orthorhombic Cu2ClF3 (Cmc2_1); HSE06+D3; net magnetic moment 0.00 μB per atom
cubic AlP (I-43d); r2SCAN; net magnetic moment 0.00 μB per atom